DFT results

Ta2W2CN [P2/m], +1.5% uniaxial strain along [100], other dimensions held by DFT-r2SCAN => N(E) within ~0.2 eV of EF 0.438 states/eV per atom, energy relative to the unstrained structure 3.775 meV atom⁻¹, axial stress under uniaxial loading (tensile positive) 6.541 GPa
Au3 Cu5 Sn8 [No. 6] by PET-OMat-S (machine-learned potential) (remark: without LO-TO splitting) => maximum zone-center phonon frequency (no LO-TO splitting) 231 cm⁻¹
N6 Nb2 Ta1 V3 [No. 6], [010] axis strained uniaxially by -2% by DFT-PBEsol => N(E) within ~0.4 eV of EF 0.170 states/eV per atom, energy relative to the unstrained structure 6.650 meV atom⁻¹, axial stress under uniaxial loading (tensile positive) -11.27 GPa
ordered SrZr0.5Ti0.5O3 [No. 124] by DFT-PBEsol => calculated band gap 2.6 eV